Relaxed structures from a DFT study of these cases:
- Ti on Ga's site with added H near the interface of amorphous HfO2 on amorphous InGaZnO4
- Ti on Ga's site near the interface of amorphous HfO2 on amorphous InGaZnO4

They can include metastable forms and reference structures, such as a clean host or a free molecule. Learned potentials proposed many of the starting structures, and made any amorphous part.

A periodic cell (Ga19HHf40In20O160TiZn20, charge +1, net moment 1 μB), relaxed in r2SCAN:
261
Lattice="11 0 0 0 11 0 0 0 26.3517" pbc="T T T"
O 7.844 1.051 0.065
O 6.011 8.406 0.129
In 1.696 9.328 0.235
O 4.342 5.704 0.421
O 5.149 0.097 0.469
Ga 0.842 4.34 0.722
O 3.403 8.271 0.664
O 10.345 5.595 0.849
In 9.502 2.168 0.884
Zn 5.198 2.034 1.007
O 0.193 7.953 1.138
O 7.595 9.792 1.549
Zn 6.922 7.491 1.615
O 7.137 5.433 1.699
In 4.824 9.569 1.825
In 1.858 1.057 1.895
In 9.663 9.542 1.869
O 0.716 10.296 1.86
O 0.712 2.838 1.972
O 1.8 5.354 2.029
Zn 7.234 0.603 2.1
O 3.624 2.185 2.22
Ga 8.97 5.523 2.192
In 3.609 6.593 2.173
O 8.736 7.454 2.313
O 6.582 2.429 2.358
Ga 0.641 6.794 2.516
O 9.208 3.687 2.601
O 9.219 0.897 2.667
O 5.297 7.746 2.814
O 3.187 10.47 2.817
Zn 6.169 4.213 2.94
Zn 2.953 3.801 2.968
O 1.996 7.828 3.167
O 5.816 10.858 3.44
O 4.498 4.931 3.518
O 10.421 5.944 3.642
Ga 1.631 9.63 3.571
Zn 4.21 0.961 3.715
Zn 8.164 2.468 3.812
In 0.081 3.863 3.761
O 10.262 9.28 3.939
O 1.202 0.614 4.094
In 9.042 7.593 4.531
In 10.169 0.363 4.583
O 7.588 5.965 4.576
O 1.955 3.963 4.651
In 5.704 7.086 4.764
Ga 6.77 10.332 4.894
O 6.797 3.253 5.013
O 7.188 8.595 5.039
O 3.611 6.747 5.121
O 8.146 0.605 5.24
O 10.138 2.656 5.154
O 3.742 1.741 5.428
O 2.066 9.456 5.441
In 3.6 4.714 5.679
Ga 7.237 4.775 5.939
Zn 5.478 2.136 6.016
In 2.004 0.612 6.078
Ga 2.95 8.032 6.19
O 5.954 0.058 6.42
O 5.576 5.485 6.423
O 9.866 7.544 6.49
O 10.924 10.76 6.522
Zn 0.312 8.839 6.771
Ga 10.653 3.104 6.867
O 4.684 8.458 6.856
Ga 7.815 0.984 7.049
O 0.087 4.802 7.433
O 8.344 4.912 7.416
O 1.015 1.959 7.526
O 1.754 7.534 7.484
Ga 4.803 10.151 7.537
O 6.575 2.289 7.639
Ga 9.762 6.121 7.601
O 9.257 2.186 7.745
O 3.185 4.367 7.808
Zn 5.455 6.898 7.783
O 3.07 10.748 7.783
Zn 1.718 5.714 8.15
O 8.452 10.678 8.186
In 10.44 0.493 8.478
Zn 2.256 2.784 8.696
O 7.107 7.298 8.722
In 7.911 3.439 8.934
O 0.524 9.623 8.927
Zn 5.712 1.411 9.227
O 5.615 10.468 9.183
In 7.56 9.194 9.253
Ga 2.324 9.939 9.285
O 4.126 2.475 9.432
O 4.509 6.276 9.38
O 10.202 6.734 9.373
Ga 4.393 4.386 9.475
O 3.663 8.776 9.901
O 6.253 4.409 10.027
O 2.086 5.636 10.102
Ga 10.835 8.381 10.137
O 7.248 1.862 10.302
O 10.173 1.008 10.494
O 1.561 2.764 10.581
O 9.074 3.945 10.588
In 6.381 6.531 10.579
Ga 3.105 7.105 10.575
O 2.438 0.065 10.711
O 9.191 9.107 10.698
Ga 9.662 5.671 10.809
O 1.39 8.065 11.116
O 6.365 8.783 11.083
Ti 4.844 9.765 11.053
In 8.383 0.484 11.388
In 3.369 1.843 11.357
Ga 1.722 4.39 11.441
Zn 0.713 0.464 11.526
O 3.729 4.075 11.521
O 5.233 0.661 11.629
O 8.218 6.44 11.636
Zn 6.847 3.214 11.729
O 0.017 5.082 11.92
O 4.562 6.809 11.93
In 9.914 3.113 12.393
H 5.134 0.604 12.592
O 0.12 9.916 12.619
In 8.708 8.479 12.741
O 4.247 9.482 12.725
Ga 4.467 5.178 12.784
O 8.107 2.085 12.892
Ga 1.049 8.353 12.997
O 0.205 1.657 13.128
O 6.157 4.431 13.075
O 8.016 10.47 13.147
O 3.112 1.115 13.351
O 1.678 4.009 13.374
O 10.447 7.391 13.357
Zn 5.476 8.107 13.424
O 2.015 6.752 13.467
Zn 7.747 5.715 13.59
O 7.214 7.569 13.794
O 9.467 4.548 13.925
Hf 0.298 5.63 14.071
Zn 10.712 10.918 14.129
Zn 3.3 10.314 14.26
Hf 1.831 2.283 14.359
O 4.203 5.484 14.586
Hf 7.737 0.947 14.733
O 1.878 8.924 14.735
O 5.957 2.258 15.1
O 4.682 8.175 15.211
Hf 2.966 7.107 15.267
Hf 5.558 4.198 15.384
O 9.369 0.039 15.459
O 7.256 5.175 15.512
O 1.036 0.363 15.596
O 8.806 2.441 15.751
O 3.312 2.806 15.762
O 0.572 2.88 15.793
O 1.682 5.547 15.826
O 10.236 6.04 15.81
O 6.444 10.851 15.831
Hf 9.061 4.414 16.133
O 3.874 10.63 16.079
Hf 4.767 1.315 16.529
Hf 10.402 1.394 16.722
Hf 5.689 9.14 16.717
Hf 1.153 9.663 16.788
O 7.369 8.098 16.96
O 2.255 7.817 17.092
O 10.671 8.221 17.148
O 5.398 4.345 17.333
Hf 1.911 3.446 17.358
Hf 0.529 6.372 17.406
O 10.803 4.263 17.557
O 4.926 7.444 17.84
O 10.516 10.63 17.837
O 8.215 4.742 17.908
O 5.939 1.524 18.095
Hf 8.931 8.774 18.15
O 3.505 2.327 18.242
Hf 6.63 6.197 18.151
O 1.057 1.9 18.287
O 9.339 1.988 18.344
O 2.289 10.248 18.259
O 2.053 5.182 18.518
O 5.114 9.929 18.57
O 7.946 10.445 18.627
Hf 3.493 8.517 19.016
Hf 5.226 3.272 19.184
O 8.03 7.233 19.216
Hf 9.766 3.831 19.277
O 10.532 6.105 19.265
Hf 2.547 0.854 19.612
Hf 9.588 0.439 19.661
O 5.74 5.383 19.7
O 1.613 7.805 19.684
Hf 6.279 0.247 19.799
O 9.927 8.92 19.971
O 6.826 2.589 20.215
O 4.538 1.293 20.355
Hf 1.331 5.791 20.355
O 0.481 0.209 20.536
O 8.562 4.824 20.492
O 0.41 4.016 20.623
O 2.951 9.978 20.585
O 4.212 7.641 20.665
O 9.644 2.248 20.785
O 4.125 3.851 20.782
Hf 9.207 6.716 20.889
O 8.059 0.206 20.985
Hf 0.728 9.161 21.037
O 2.235 2.011 21.297
O 5.95 9.921 21.473
Hf 4.624 5.747 21.594
O 0.108 7.008 21.726
Hf 7.552 3.589 21.792
Hf 0.354 2.254 21.857
O 7.894 7.832 21.892
O 2.497 5.941 21.963
Hf 4.094 2.349 22.303
O 6.459 5.226 22.276
Hf 4.128 9.242 22.253
Hf 7.856 9.786 22.43
O 10.059 9.573 22.55
O 2.029 8.7 22.577
O 3.987 0.244 22.829
O 8.888 5.561 22.834
O 6.124 2.454 22.886
O 5.038 7.398 23.09
O 4.099 4.304 23.197
O 8.686 2.872 23.318
O 0.578 0.823 23.427
Hf 1.491 6.969 23.439
O 0.38 3.415 23.494
Hf 7.214 6.715 23.566
O 8.483 0.088 24.036
O 7.204 8.752 24.138
O 3.222 2.137 24.278
Hf 9.646 4.428 24.377
Hf 10.374 10.424 24.375
O 3.918 9.281 24.5
O 6.087 0.304 24.562
Hf 7.257 2.006 24.602
O 0.055 6.033 24.573
O 2.913 6.353 24.69
Hf 4.09 0.256 24.863
O 5.858 5.844 24.885
O 0.583 8.634 24.885
Hf 1.165 2.074 24.981
Hf 3.954 4.35 25.162
O 8.476 6.348 25.233
Hf 4.547 7.431 25.304
O 5.52 3.062 25.725
O 8.19 3.618 25.651
Hf 7.239 10.028 25.803
O 10.766 0.806 25.905
O 10.715 3.338 25.91
Hf 10.134 7.278 25.866
O 9.273 9.247 25.921
O 2.22 3.699 26.002
O 2.349 0.401 26.109
Zn 6.775 4.817 26.265

A periodic cell (Ga19HHf40In20O160TiZn20, charge +2), relaxed in r2SCAN:
261
Lattice="11 0 0 0 11 0 0 0 26.3517" pbc="T T T"
O 7.868 1.045 0.062
O 6.047 8.414 0.106
In 1.718 9.33 0.23
O 4.385 5.712 0.441
O 5.176 0.101 0.47
Ga 0.888 4.35 0.716
O 3.431 8.279 0.667
In 9.53 2.18 0.869
O 10.401 5.621 0.902
Zn 5.221 2.034 0.982
O 0.208 7.982 1.123
O 7.633 9.781 1.54
Zn 6.985 7.53 1.59
O 7.194 5.46 1.662
In 4.836 9.577 1.815
In 1.889 1.058 1.895
In 9.7 9.566 1.856
O 0.741 10.313 1.856
Zn 7.256 0.61 2.05
O 0.765 2.859 1.989
O 1.849 5.373 2.006
O 3.662 2.173 2.207
Ga 9.002 5.532 2.233
In 3.628 6.623 2.183
O 8.785 7.47 2.327
O 6.597 2.445 2.361
Ga 0.648 6.783 2.474
O 9.231 3.69 2.629
O 9.234 0.907 2.651
Zn 6.147 4.249 2.779
O 5.353 7.757 2.782
O 3.202 10.459 2.838
Zn 2.951 3.796 2.902
O 1.984 7.835 3.148
O 5.851 10.871 3.402
O 4.521 4.911 3.482
Ga 1.616 9.63 3.571
Zn 4.235 0.952 3.704
O 10.466 5.95 3.661
Zn 8.126 2.486 3.791
In 0.108 3.865 3.778
O 10.319 9.314 3.939
O 1.224 0.633 4.095
O 7.667 5.982 4.536
In 9.113 7.617 4.519
In 10.187 0.407 4.569
O 2 3.988 4.61
In 5.787 7.143 4.725
Ga 6.84 10.366 4.834
O 3.674 6.823 4.998
O 7.263 8.634 5.029
O 6.835 3.225 5.091
O 8.177 0.649 5.234
O 10.208 2.656 5.191
O 3.747 1.721 5.409
O 2.048 9.449 5.453
In 3.65 4.801 5.561
Ga 7.276 4.803 5.889
Zn 5.448 2.173 6.022
In 2.007 0.652 6.074
Ga 2.981 8.024 6.142
O 5.985 0.092 6.339
O 5.64 5.578 6.338
O 9.895 7.557 6.496
O 10.95 10.777 6.503
Zn 0.372 8.836 6.727
O 4.72 8.476 6.785
Ga 10.636 3.089 6.92
Ga 7.744 1.013 7.045
O 0.076 4.793 7.443
O 8.338 4.915 7.407
Ga 4.853 10.172 7.432
O 1.812 7.489 7.454
O 0.993 1.954 7.608
O 3.28 4.534 7.611
Ga 9.762 6.118 7.581
O 6.455 2.254 7.707
Zn 5.519 6.942 7.721
O 3.132 10.759 7.728
O 9.188 2.199 7.752
Zn 1.735 5.649 8.072
O 8.431 10.661 8.11
In 10.393 0.445 8.429
O 7.17 7.249 8.687
In 7.806 3.471 8.913
O 0.556 9.572 8.858
O 5.707 10.407 9.059
Zn 2.002 2.327 9.152
In 7.664 9.134 9.172
Ga 2.316 10.039 9.231
Ga 4.187 4.552 9.276
O 4.502 6.502 9.327
O 10.23 6.698 9.339
Zn 5.504 1.498 9.355
O 3.918 2.675 9.566
O 6.067 4.482 9.966
O 2.396 5.403 10.121
Ga 10.883 8.342 10.072
O 3.571 8.971 10.117
O 2.155 0.481 10.311
O 7.144 1.963 10.293
O 10.092 0.977 10.406
O 8.941 3.991 10.633
In 6.344 6.551 10.551
Ga 3.117 7.124 10.557
O 9.259 9.062 10.613
Ga 9.609 5.703 10.787
O 1.349 2.787 10.942
Ti 5.016 9.895 10.865
O 6.468 8.807 11.02
O 1.388 7.902 11.073
O 5.042 0.651 11.278
In 8.327 0.652 11.36
Zn 0.631 0.589 11.547
In 3.353 1.881 11.562
O 8.176 6.495 11.605
Zn 6.838 3.365 11.704
Ga 1.697 4.439 11.652
O 10.983 5.216 11.898
O 4.547 6.851 11.963
O 3.511 3.953 12.109
In 9.905 3.212 12.441
O 0.223 9.91 12.531
In 8.62 8.491 12.604
O 7.989 2.165 12.884
Ga 4.477 5.236 12.886
O 4.598 9.699 12.895
Ga 1.019 8.292 12.963
O 7.868 10.495 12.979
O 6.207 4.565 13.089
O 10.853 1.543 13.176
H 5.237 10.364 13.201
O 2.712 0.992 13.328
O 2.001 6.675 13.439
O 10.375 7.464 13.38
Zn 5.488 8.022 13.511
O 1.203 3.917 13.565
Zn 7.799 5.777 13.713
O 7.255 7.608 13.84
O 9.405 4.577 13.976
Zn 10.427 10.73 14.017
Hf 0.209 5.695 14.148
Zn 3.153 10.325 14.262
Hf 1.484 2.143 14.47
Hf 7.465 0.971 14.623
O 4.266 5.522 14.706
O 1.867 8.864 14.674
O 5.694 2.259 15.042
Hf 2.961 7.101 15.278
O 4.662 8.218 15.255
O 9.042 10.901 15.332
Hf 5.667 4.227 15.409
O 0.745 0.309 15.515
O 7.344 5.185 15.64
O 8.47 2.354 15.73
O 6.113 10.816 15.663
O 2.932 2.638 15.825
O 1.628 5.622 15.825
O 0.148 2.791 15.905
O 10.182 6.011 15.908
O 3.414 10.706 16.128
Hf 9.168 4.27 16.213
Hf 4.555 1.279 16.527
Hf 10.047 1.179 16.584
Hf 5.793 9.047 16.757
Hf 1.264 9.713 16.775
O 7.471 8.068 16.925
O 2.355 7.852 17.106
O 10.772 8.243 17.133
O 5.377 4.262 17.325
Hf 1.778 3.356 17.476
Hf 0.573 6.395 17.463
O 10.867 4.319 17.643
O 10.492 10.599 17.798
O 5.039 7.393 17.855
O 5.865 1.46 18.024
O 8.279 4.629 17.957
Hf 9.009 8.75 18.143
Hf 6.724 6.119 18.161
O 9.339 1.979 18.293
O 3.477 2.277 18.253
O 2.223 10.239 18.372
O 2.096 5.146 18.545
O 5.111 9.903 18.519
O 1.033 1.952 18.604
O 7.965 10.417 18.55
Hf 3.539 8.487 19.026
Hf 5.216 3.207 19.162
O 8.099 7.188 19.2
Hf 9.819 3.78 19.316
O 10.571 6.117 19.315
Hf 9.664 0.412 19.645
Hf 2.561 0.838 19.682
O 5.822 5.293 19.692
O 1.655 7.762 19.675
Hf 6.312 0.241 19.756
O 9.973 8.957 19.958
O 6.844 2.496 20.157
O 4.56 1.27 20.358
Hf 1.379 5.763 20.384
O 8.62 4.776 20.541
O 0.514 0.171 20.604
O 4.264 7.585 20.649
O 3.007 9.922 20.608
O 0.424 4.021 20.704
O 9.688 2.197 20.759
O 4.16 3.824 20.788
O 8.107 0.167 20.922
Hf 9.251 6.682 20.924
Hf 0.785 9.123 21.038
O 2.267 1.994 21.366
O 5.983 9.92 21.438
Hf 4.668 5.713 21.598
Hf 7.524 3.53 21.74
O 0.159 7.019 21.741
Hf 0.379 2.224 21.871
O 7.899 7.827 21.853
O 2.545 5.928 21.988
Hf 4.119 2.33 22.323
O 6.513 5.2 22.279
Hf 4.179 9.225 22.257
Hf 7.897 9.775 22.396
O 2.077 8.685 22.591
O 10.074 9.551 22.56
O 4.027 0.222 22.834
O 6.151 2.409 22.87
O 8.962 5.652 22.862
O 5.086 7.385 23.087
O 4.15 4.286 23.21
O 8.698 2.9 23.263
O 0.612 0.811 23.447
O 0.401 3.395 23.51
Hf 1.531 6.963 23.457
Hf 7.248 6.723 23.555
O 8.512 0.112 24.011
O 7.259 8.754 24.116
O 3.255 2.115 24.288
Hf 9.697 4.415 24.341
Hf 10.397 10.419 24.368
O 3.952 9.265 24.505
O 6.117 0.294 24.563
Hf 7.296 1.989 24.582
O 0.094 6.02 24.599
O 2.953 6.34 24.704
Hf 4.119 0.24 24.865
O 5.888 5.837 24.878
O 0.61 8.627 24.88
Hf 1.202 2.069 24.998
Hf 4.013 4.35 25.179
O 8.485 6.334 25.27
Hf 4.579 7.422 25.31
O 8.259 3.584 25.632
O 5.576 3.056 25.712
Hf 7.273 10.02 25.786
O 10.785 0.818 25.913
O 10.759 3.361 25.921
Hf 10.156 7.274 25.865
O 9.3 9.25 25.905
O 2.275 3.686 26.016
O 2.375 0.391 26.114
Zn 6.906 4.863 26.206

A periodic cell (Ga19HHf40In20O160TiZn20, charge +2), relaxed in r2SCAN:
261
Lattice="11 0 0 0 11 0 0 0 26.3517" pbc="T T T"
O 7.879 1.052 0.063
O 6.055 8.414 0.104
In 1.725 9.328 0.231
O 4.386 5.716 0.442
O 5.184 0.1 0.471
Ga 0.883 4.349 0.717
O 3.439 8.28 0.669
In 9.543 2.172 0.882
O 10.395 5.614 0.891
Zn 5.228 2.035 0.985
O 0.213 7.977 1.121
O 7.636 9.783 1.536
Zn 6.984 7.522 1.587
O 7.195 5.453 1.66
In 4.842 9.577 1.82
In 1.891 1.055 1.898
In 9.701 9.563 1.854
O 0.744 10.309 1.852
O 0.754 2.851 1.984
O 1.848 5.37 2.002
Zn 7.261 0.608 2.056
O 3.661 2.172 2.199
Ga 9.003 5.526 2.227
In 3.633 6.619 2.192
O 8.787 7.465 2.315
O 6.597 2.437 2.374
Ga 0.652 6.78 2.474
O 9.226 3.683 2.636
O 9.239 0.895 2.651
Zn 6.158 4.247 2.792
O 5.358 7.754 2.782
O 3.205 10.458 2.838
Zn 2.95 3.792 2.898
O 1.989 7.833 3.141
O 5.853 10.867 3.401
O 4.521 4.898 3.475
Ga 1.617 9.626 3.565
Zn 4.244 0.957 3.701
O 10.464 5.944 3.651
Zn 8.122 2.482 3.81
In 0.105 3.859 3.782
O 10.323 9.305 3.93
O 1.222 0.631 4.087
O 7.663 5.98 4.535
In 9.112 7.612 4.51
In 10.184 0.4 4.564
O 1.997 3.991 4.601
In 5.788 7.155 4.734
Ga 6.835 10.368 4.842
O 3.675 6.81 4.98
O 7.271 8.637 5.019
O 6.829 3.229 5.105
O 8.174 0.653 5.238
O 10.213 2.646 5.197
O 3.747 1.738 5.396
O 2.044 9.435 5.442
In 3.659 4.788 5.553
Ga 7.273 4.809 5.896
Zn 5.44 2.169 6.046
In 2.013 0.649 6.059
Ga 2.985 8.013 6.126
O 5.976 0.091 6.34
O 5.64 5.588 6.341
O 9.908 7.536 6.476
O 10.949 10.759 6.48
Zn 0.378 8.816 6.706
O 4.724 8.479 6.753
Ga 10.645 3.072 6.929
Ga 7.732 1.006 7.053
O 0.077 4.777 7.447
O 8.327 4.931 7.423
O 1.817 7.459 7.43
Ga 4.846 10.165 7.45
O 0.999 1.93 7.615
O 3.282 4.476 7.594
Ga 9.773 6.111 7.573
O 6.449 2.247 7.724
Zn 5.521 6.962 7.722
O 3.114 10.759 7.701
O 9.188 2.195 7.758
Zn 1.753 5.62 8.055
O 8.419 10.66 8.123
In 10.392 0.414 8.393
O 7.137 7.309 8.73
O 0.545 9.549 8.837
In 7.799 3.463 8.909
Zn 2.045 2.27 9.149
O 5.664 10.416 9.074
Ga 4.211 4.517 9.249
In 7.536 9.22 9.24
Ga 2.317 9.996 9.196
O 4.503 6.435 9.289
O 10.223 6.685 9.336
Zn 5.508 1.421 9.389
O 3.947 2.657 9.582
O 6.099 4.468 9.986
O 3.567 8.882 9.978
O 2.384 5.382 10.106
Ga 10.865 8.338 10.062
O 2.222 0.411 10.336
O 7.15 1.95 10.304
O 10.166 0.924 10.38
Ga 3.112 7.102 10.517
O 8.961 3.936 10.65
In 6.331 6.554 10.553
O 9.229 9.06 10.619
Ga 9.624 5.653 10.76
O 1.38 2.746 10.937
O 1.367 7.892 11.073
O 6.409 8.871 11.108
Ti 4.832 9.861 11.055
O 5.042 0.64 11.34
In 8.412 0.71 11.322
Zn 0.689 0.564 11.555
In 3.377 1.877 11.594
Ga 1.699 4.413 11.628
O 8.189 6.442 11.592
Zn 6.846 3.372 11.694
O 10.994 5.202 11.897
O 4.562 6.781 11.908
O 3.489 3.94 12.153
In 9.928 3.237 12.497
O 0.165 9.875 12.52
H 6.918 10.037 12.514
In 8.725 8.357 12.566
O 4.246 9.477 12.736
O 7.996 2.113 12.898
Ga 4.485 5.221 12.891
O 7.723 10.444 12.886
Ga 1.065 8.296 12.96
O 10.838 1.52 13.145
O 6.215 4.535 13.117
O 2.674 0.996 13.341
O 2.022 6.67 13.449
O 10.422 7.444 13.408
Zn 5.439 8.106 13.449
O 1.159 3.887 13.576
Zn 7.759 5.795 13.739
O 7.224 7.656 13.765
O 9.387 4.605 13.998
Zn 10.462 10.723 14.026
Hf 0.245 5.688 14.169
Zn 3.288 10.308 14.212
Hf 1.46 2.117 14.493
Hf 7.359 1.078 14.664
O 4.284 5.554 14.709
O 1.858 8.875 14.686
O 5.619 2.297 15.068
O 4.689 8.257 15.25
O 8.973 10.965 15.21
Hf 2.978 7.14 15.278
Hf 5.663 4.271 15.439
O 0.691 0.326 15.514
O 7.341 5.235 15.666
O 6.082 10.857 15.71
O 8.359 2.396 15.774
O 1.653 5.647 15.836
O 2.876 2.641 15.854
O 0.048 2.791 15.89
O 10.203 6.024 15.921
O 3.353 10.736 16.092
Hf 9.185 4.291 16.227
Hf 9.969 1.173 16.555
Hf 4.514 1.282 16.555
Hf 5.823 9.054 16.764
Hf 1.29 9.74 16.755
O 7.502 8.075 16.912
O 2.383 7.877 17.116
O 10.795 8.263 17.135
O 5.368 4.292 17.348
Hf 1.773 3.372 17.509
Hf 0.595 6.421 17.474
O 10.883 4.337 17.648
O 10.479 10.62 17.764
O 5.067 7.413 17.86
O 5.857 1.485 18.031
O 8.294 4.643 17.966
Hf 9.027 8.76 18.144
Hf 6.739 6.13 18.173
O 9.337 1.99 18.282
O 3.472 2.287 18.267
O 2.228 10.274 18.367
O 5.105 9.93 18.506
O 7.965 10.427 18.525
O 2.11 5.159 18.56
O 1.027 1.995 18.663
Hf 3.545 8.508 19.026
Hf 5.221 3.221 19.176
O 8.112 7.206 19.208
Hf 9.834 3.777 19.318
O 10.579 6.138 19.316
Hf 9.683 0.415 19.638
Hf 2.563 0.852 19.704
O 5.836 5.305 19.704
O 1.659 7.779 19.673
Hf 6.319 0.259 19.752
O 9.987 9.015 19.947
O 6.848 2.505 20.166
O 4.565 1.282 20.369
Hf 1.384 5.781 20.394
O 8.627 4.774 20.535
O 0.531 0.184 20.61
O 4.269 7.597 20.646
O 3.013 9.933 20.608
O 0.421 4.046 20.721
O 9.702 2.198 20.751
O 4.164 3.837 20.797
O 8.118 0.17 20.905
Hf 9.255 6.671 20.932
Hf 0.79 9.138 21.045
O 2.274 2.011 21.386
O 5.991 9.931 21.433
Hf 4.673 5.727 21.605
Hf 7.531 3.543 21.749
O 0.16 7.036 21.743
Hf 0.383 2.238 21.879
O 7.915 7.832 21.855
O 2.551 5.944 21.994
Hf 4.127 2.342 22.334
O 6.517 5.21 22.285
Hf 4.187 9.235 22.26
Hf 7.907 9.783 22.389
O 2.086 8.697 22.593
O 10.085 9.561 22.557
O 4.035 0.23 22.838
O 6.161 2.422 22.878
O 8.963 5.646 22.858
O 5.091 7.393 23.085
O 4.154 4.296 23.216
O 8.716 2.899 23.256
O 0.616 0.819 23.448
O 0.413 3.403 23.517
Hf 1.535 6.978 23.466
Hf 7.252 6.731 23.561
O 8.519 0.121 24.005
O 7.262 8.767 24.109
O 3.266 2.122 24.298
Hf 9.702 4.418 24.345
Hf 10.402 10.424 24.37
O 3.961 9.27 24.506
O 6.123 0.305 24.567
Hf 7.313 1.99 24.581
O 0.096 6.025 24.596
O 2.953 6.348 24.709
Hf 4.126 0.244 24.87
O 5.891 5.847 24.88
O 0.615 8.63 24.879
Hf 1.208 2.069 25.002
Hf 4.011 4.354 25.185
O 8.488 6.345 25.263
Hf 4.582 7.426 25.316
O 8.256 3.595 25.619
O 5.579 3.069 25.724
Hf 7.275 10.024 25.787
O 10.793 0.813 25.915
O 10.756 3.354 25.921
Hf 10.157 7.277 25.865
O 9.304 9.254 25.902
O 2.271 3.69 26.017
O 2.381 0.391 26.114
Zn 6.889 4.849 26.21
